DFT results

crystal, space group, system, theory, remark, result
the reaction Al(CH3)3* → Al(CH3)2* + CH3* on Pt(111), -, -, RPBE//rev-vdW-DF2, a bond is so stretched that an adsorbate may be little more than its pieces; a reactant or product has no intact minimum; further bonds break past the saddle, transition-state energy relative to the adsorbed reactant 0.05 eV
Rh_i in amorphous La2Si2O7, -, "charge state +1, E_F at midgap, averaged over the lowest-energy site of each cell", r2SCAN+rVV10 on r2SCAN geometries, not checked against measurements; a learned potential made the glass; the glass settled further in some cells, E_sol (ref. bulk Rh) 1.79 eV; incorporation energy relative to an isolated Rh atom -4.00 eV
ruthenium, No. 225, "(111)[11-2] shear with a fixed superimposed hydrostatic pressure of 4 GPa, other stresses relaxed to their hydrostatic values, stress and strain in excess of the hydrostatic preload", r2SCAN, past the first instability in r2SCAN, change in volume when sheared to 10.5% strain 0.4 %; change in volume when sheared to 14% strain 0.7 %; change in volume when sheared to 17.5% strain 1.1 %; change in volume when sheared to 21% strain 1.5 %; change in volume when sheared to 24.5% strain 1.9 %
Σ3 (111)/[1-10] STGB in RuAl crystallising in the CsCl type, -, "uniaxial strain along the GB normal at 0 K with no lateral strain, 28-site bicrystal supercell, shortest dimension 4.2 Å, 12 Å between GBs, E_cut = 450 eV, zero strain at the clean bicrystal length, positive in tension", RPBE, -, normal component of stress at 0% extension 0.4 GPa; normal component of stress at 3% extension 8.5 GPa; normal component of stress at 6% extension 14.6 GPa; normal component of stress at 9% extension 19.2 GPa; normal component of stress at 12% extension 22.6 GPa; normal component of stress at 15% extension 24.9 GPa
decomposition of adsorbed MoBr4 to adsorbed MoBr3 and adsorbed Br on silicon-terminated tetragonal MoSi2(112) with 6.5 preadsorbed bromine atoms per square nanometer, -, surface cell area 1.24 nm², harmonic transition-state theory on r2SCAN+rVV10//rev-vdW-DF2, "the same calculation in rev-vdW-DF2 missed its lab check on clean surfaces' barriers; the layer has a lower arrangement that the search missed; the saddle has no imaginary mode on a rigid slab; the surface itself rearranges; the layer rearranges into a higher form than its reference, and a lower one may exist; getting through the layer probably has a higher barrier; may be too fast, as any rise to the separated fragments isn't counted", "log10(reaction probability per collision from the gas) at 300 °C, site blocking by the layer ignored -20.6"
(101)-oriented alpha-cristobalite SiO2 with 4.9 Q3 Si-OH surface sites per nm², -, "band of the Mo-O stretch of O bonded to Mo and Si (mixed with the Si-O stretch of O bonded to Mo and Si; bend of OH bonded to Si; one mode per cell) at the reacting site after the step O-H* + MoCl5 → O-MoCl4* + HCl, cell area 1.6 nm²", PBEsol, not checked against measurements; the product may have lower forms, IR intensity per cell with the field normal to the surface 130 km/mol
reaction Rh(cod)(Cp)* → Rh(Cp)* + cod* on Rh(211) precovered with 7.9 O per nm², -, "1.78 nm² cell, cod: 1,5-cyclooctadiene", rev-vdW-DF2, this method missed its lab check on clean surfaces' barriers; DFT didn't follow the whole path; the clean surface's value is doubtful; it binds differently on the clean surface, "E_TS(covered) − E_TS(clean), both relative to the gas phase 2.69 eV"
alpha-alumina, -, "Hf incorporated on the Al sublattice neighboring a vacant Al site, charge 0, spin 1, about C1 symmetry, nucleus: Al with 6 O at 1.83 to 1.96 Å, 1.88 Å from the atom with the most spin", HSE06, the isotropic part lacks core polarization, ²⁷Al Fermi contact coupling A_iso -9.77 MHz; ²⁷Al anisotropic hyperfine constant b (A∥ = a + 2b) 0.69 MHz
MoOCl4 adsorbed on Mo(321) precovered with 10.8 NH per nm², -, 1.11 nm² cell, r2SCAN+rVV10//rev-vdW-DF2, "the same calculation in rev-vdW-DF2 missed its lab check on clean surfaces; the layer rearranges into a higher form than its reference, and a lower one may exist; a pose with a barely broken bond is lower; an adsorbed state may be short-lived; it may split as it lands", adsorption energy difference from the bare surface (positive if weaker) 2.96 eV
ligand redistribution Ti(CH3)Cl3(g) + AlCl3(g) → TiCl4(g) + Al(CH3)Cl2(g), -, -, PBE0-D3(BJ)//ωB97X-D3(BJ), not checked against measurements, enthalpy of reaction at 298 K -20.2 kJ/mol
P-4m2 phase of Si3Ge with arsenic substituted for 0.521% of its silicon atoms (1.9×10²⁰ dopants per cm³), -, "ordered alloy, periodic neutral dopants, site beside 2 Si and 2 Ge, undoped r2SCAN lattice, site symmetry mm2, no SOC", LAK on r2SCAN geometries, "not checked against measurements; another form is close in energy, and other methods may prefer it", Γ→Z conduction valley energy at fraction 0.33 relative to the conduction band edge (undoped host) 0.156 eV; variation with doping of E_c − E_CBM for the valley at 0.33 of the way from Γ to Z -0.008 eV
amorphous In-Ga oxide (In:Ga = 3:1), -, "Ga atom (bonded to 4 O; 3.24 Å from the defect) at interstitial H (charge -1; as a hydroxyl; nearest metals In at 2.6 Å, In at 2.6 Å, In at 3.0 Å, In at 3.0 Å and Ga at 3.2 Å)", HSE06 on r2SCAN geometries, "such values missed their lab check; a learned potential made the glass; it may ionize in a larger cell; metals trap two of the electrons, and in HSE06 such forms are almost never as stable as charge +1; includes a lasting rearrangement of the glass", gallium-71 quadrupolar coupling C_Q 26.0 MHz
amorphous In2O3, -, "14 non-hydroxyl O atoms (those within 4 Å of the defect) at two interstitial H from a split H2 (charge 0; as one H on metal and a hydroxyl; the metals nearest to either H are In at 1.9 Å, In at 2.1 Å, In at 2.6 Å, In at 2.6 Å and In at 3.1 Å)", r2SCAN, not checked against measurements; a learned potential made the glass; includes a lasting rearrangement of the glass, mean initial-state chemical shift in O 1s binding energy with respect to the same sites in the defect-free host -0.18 eV
Si3N4 on the polar faces of GaN, -, N atom (bonded to 4 Si at 1.75 to 1.93 Å; 2.1 Å from the defect's centre; 4.2 Å into the amorphous Si3N4 from the interface at the N face (000-1) of GaN) at an N vacancy (charge +1; 4.0 Å into the amorphous Si3N4 from the interface at the N face (000-1) of GaN) in a stack, HSE06, one small model of the interface, ground-state IAO charge of N -1.02 e
H_i in a-In-Ga-Sn-O (In:Ga:Sn = 1:1:1), -, -, HSE06, "a learned potential made the glass; not checked against measurements; leaves out levels buried in the valence band; some of its traps are shallow in r2SCAN, and may ionise in a larger cell", "site-to-site scatter (1σ) of the occupied KS defect level, charge state -1, hydroxyl and two trapped electrons 0.46 eV"
a-InZnO (In:Zn = 1:1), -, "Zn atom (bonded to 4 O; 2.94 Å from the defect) at interstitial H (charge -1; as H on metal; nearest metals In at 1.8 Å, In at 2.7 Å, Zn at 2.9 Å, In at 2.9 Å and Zn at 3.5 Å)", r2SCAN, such values missed their lab check; a learned potential made the glass; the structure isn't a minimum in HSE06; usually not the lowest form at this charge, ⁶⁷Zn quadrupole coupling C_Q (eQV_zz/h) 23.9 MHz; quadrupole asymmetry parameter η 0.63
gallium nitride, No. 186, "substitutional Cu on the Ga site at a pure-screw threading dislocation (b = c), b = [0001], u = [0001], lowest-energy core of those found, linear defect density 1/(10.4 Å)", r2SCAN, this method missed its lab check in Si, "segregation energy to the dislocation with E_F at VBM + 1.02 eV, sign chosen so that positive means attraction 3.63 eV; segregation energy to the dislocation with E_F at VBM + 2.25 eV, sign chosen so that positive means attraction 2.20 eV"
non-crystalline HfO2 carrying 6.7 OH per nm² of surface, -, "O atom (in a molecule with no bond to the surface; bonded to C; one of 6 alike) of intact adsorbed Mo(CO)6, θ = 0.84 nm⁻²", PBEsol ΔSCF on r2SCAN+rVV10 geometries, "not checked against measurements; one small patch, and a learned potential made the glass", core-level O 1s binding-energy shift relative to O bonded to C in gaseous hexacarbonylmolybdenum -1.09 eV
a-InGaO (In:Ga = 1:2), -, "O atom (bonded to 2 In and 1 Ga; 3.00 Å from the defect) at an O vacancy (charge 0; the missing O was bonded to 1 In and 2 Ga; nearest metals Ga at 1.2 Å, In at 2.2 Å, Ga at 2.6 Å, Ga at 2.8 Å and Ga at 3.5 Å)", LAK on r2SCAN geometries, such values missed their lab check; a learned potential made the glass, ¹⁷O quadrupolar coupling constant C_Q 4.06 MHz
amorphous Ga-Zn oxide (Ga:Zn = 1:1), -, "Zn atom (bonded to 4 O; 2.49 Å from the defect) (the lower in coupling of 2 such) at interstitial H (charge +1; as a hydroxyl; nearest metals Zn at 2.4 Å, Zn at 2.5 Å, Zn at 2.5 Å, Ga at 3.0 Å and Zn at 3.0 Å)", HSE06 on r2SCAN geometries, such values missed their lab check; a learned potential made the glass, ⁶⁷Zn quadrupole coupling C_Q (eQV_zz/h) -19.1 MHz
Al2O3-covered Al0.25Ga0.75N(0001), -, "O vacancy (charge +2; 1.7 Å into the amorphous Al2O3 from the interface at the N face (000-1) of Al0.25Ga0.75N; nearest its centre are O at 1.4 Å, Al at 1.9 Å and Al at 2.1 Å) in a stack", PBEsol on HSE06 geometries, atoms' shifts narrowly missed their lab check; one small model of the interface; the glass has partly ordered; includes a wider rearrangement of the stack, "defect-induced initial-state N 1s core-level shift for one atom 2.9 Å from the defect center 0.70 eV; defect-induced initial-state N 1s core-level shift for one atom 3.0 Å from the defect center 1.04 eV; defect-induced chemical shift of the oxygen 1s binding energy (initial state, one atom, lower-valued of 2 environments at 3.1 Å from the defect centre) 1.00 eV; initial-state O 1s core-level shift (CLS) in binding energy due to the defect for a single atom at 3.1 Å from its centre (higher in value of 2 inequivalent sites there) 1.17 eV; defect-induced initial-state O 1s core-level shift for one atom 3.2 Å from the defect center 0.86 eV; defect-induced initial-state Al 2p core-level shift for one atom 3.2 Å from the defect center 0.86 eV"
scandium trialuminide, No. 221, "Ca diffusion via vacancies, occupying the Al lattice site, associated with a missing Al atom", r2SCAN, -, "Q_Bader(Ca), lowest-energy state 1.14 e; Ca magnetic moment in the lowest-energy configuration 0 μ_B; ΔV_rel (ground state) 14.2 Å3; minimum Ca-Al distance in the ground state 2.80 Å; minimum Ca-Sc distance in the ground state 2.85 Å"
"XeF2/Si(111):CH3, with each top-layer Si bonded to a single CH3", -, "not dissociated, surface concentration 0.87E14 cm-2", rev-vdW-DF2//r2SCAN+rVV10, "not checked against measurements; the gap nearly closes, so it's sensitive to the cell and method; at best metastable, as a reacted form is lower in r2SCAN+rVV10", "electronic adsorption energy ΔE_ads, exothermic negative -0.19 eV"
shorted metal-ferroelectric-metal structure of Pca2_1 ZrO2(001) with Ti-terminated TiN(111) as top and bottom electrodes, -, "8 cation planes thick, rock-salt TiN strained to fit the film, abrupt single-domain model, polarization counted from cubic fluorite, with 1/2 F added for each outermost cation at its top interface, polarized away from the top interface", PBEsol with a finer k-mesh on r2SCAN+rVV10 geometries, not checked against measurements; includes any change in the interface's reconstruction, "energy change from the stoichiometric interface (relative to F2 at 0 K, uncorrected) -4.38 eV per F added"
"fluorinated monoclinic HfO2(-111), with 18.3 F per nm²", -, "reaction Hf* + F* + HNMe2(g) → Hf(NMe2)* + HF(g) at a top Hf atom (originally bonded to 6 F; already out on the surface, 6.3 Å from its lattice site), in a rebuilt form of the surface, 1.31 nm² cell", ωB97M-V//r2SCAN+rVV10, "not checked against measurements; includes a rearrangement of the surface; the surface has many rebuilt forms, and lower ones may exist; the surface is metastable, as it has a lower form", reaction energy ΔE for taking up the ligand 0.73 eV
reaction Ti(NH3)CpCl* → Ti(NH2)CpCl* + H* on N/Ti-terminated TiN(100), -, -, harmonic transition-state theory on optB88-vdW//rev-vdW-DF2, the same calculation in rev-vdW-DF2 missed its lab check on barriers, "log10 of the forward rate constant in s⁻¹ at 200 °C 8.9; log10 of the forward rate constant in s⁻¹ at 300 °C 9.5; log10 of the forward rate constant in s⁻¹ at 400 °C 9.9; log10 of the reverse rate constant in s⁻¹ at 300 °C, per site at unit coverages 2.1"
a-InZnO (In:Zn = 2:1), -, "O atom (bonded to 2 In and 1 Zn; 3.34 Å from the defect) at an O vacancy holding one H (charge -1; as H on metal; the missing O was bonded to 4 In; nearest metals In at 1.7 Å, In at 2.4 Å, In at 2.5 Å, In at 2.5 Å and Zn at 2.8 Å)", r2SCAN, "such values missed their lab check; a learned potential made the glass; it may ionize in a larger cell; metals trap two of the electrons, and in HSE06 such forms are almost never as stable as charge +1; includes a lasting rearrangement of the glass", ¹⁷O quadrupolar coupling constant C_Q 4.43 MHz; quadrupole asymmetry parameter η 0.38
Al on Zr's site near the interface of amorphous ZrO2 on amorphous Al2O3, -, "4.7 Å into the amorphous ZrO2 from interface 1, at a site bonded to 6 O", HSE06, one site in one model; a metastable level; the glass itself may hold the carrier; this method missed its lab check, "vertical CTL (0 → -1) referenced to the VBM of a-ZrO2 2.46 eV; lattice relaxation energy following the vertical 0 → -1 transition 1.62 eV; mass-weighted atomic displacement on charge capture or emission, ΔQ (0/-1) 4.3 amu^½ Å"
"bare diamond(100), with symmetric dimers (2×1)", -, "etch step NF3(g) → F (on 1 C) + NF2 (near the surface, with no covalent bond to it) (NF3 breaking its N-F bond), 1.01 nm² cell", r2SCAN+rVV10, r2SCAN+rVV10's magnetism here may be an artefact, zero-point vibrational energy (ZPVE) correction to the barrier height from the adsorbed state -0.03 eV; zero-point vibrational energy (ZPVE) contribution to the transition state energy relative to isolated reactants -0.02 eV; zero-point vibrational energy (ZPVE) correction to the pre-reaction adsorption energy 0.01 eV
the aqueous cleavage of the Si-Si bond of SiF3-Si(OH)3 (a cluster model of silicon) by F⁻, -, "3 further explicit waters, etchant at 1 mol/L, associative path", PBE0-D3(BJ)/SMD//B3LYP-D4, this method missed its lab check, "ΔG‡(TS1) vs. separated reactants (Si–F formation, 25 °C) 2.2 kJ/mol; Gibbs energy change from the separated reactants to the first intermediate (adduct) at 25 °C -33.1 kJ/mol; G(TS2) − G(separated reactants) for the Si–O bond-forming and H-transfer step at 25 °C 37.2 kJ/mol; free energy of intermediate 2 (an adduct) with respect to the isolated reactants at 25 °C 35.2 kJ/mol; relative free energy of TS3 with respect to the isolated reactants (Si-Si bond scission, at 25 °C) 74.8 kJ/mol; Gibbs energy at 25 °C of the third reaction intermediate (bond broken, new group bonded to the center) minus that of the separated reactants 46.0 kJ/mol"
SiHCl3 adsorbed on the Br-precovered Si-terminated C54-TiSi2(111) surface (8.8 Br/nm²), -, surface cell area 1.36 nm², rev-vdW-DF2, this method missed its lab check on clean surfaces; the surface itself rearranges; a pose with a barely broken bond is lower; an adsorbed state may be short-lived; the layer has a lower arrangement that the search missed; the search may have missed a lower arrangement of the layer; may include a further rebuilding of the surface; the layer is metastable, adsorption energy difference from the bare surface (positive if weaker) 0.01 eV
amorphous HfO2 on monolayer WS2, -, O atom (bonded to 3 Hf at 2.02 to 2.20 Å; 2.2 Å from the defect's centre; 4.1 Å into the amorphous HfO2 from the interface) at an O vacancy (charge +2; 3.2 Å into the amorphous HfO2 from the interface) in a stack, HSE06 ΔSCF on HSE06+D3(BJ) geometries, atoms' shifts narrowly missed their lab check; one small model of the interface, ΔE_B(O 1s) relative to the same atom in the defect-free system 0.91 eV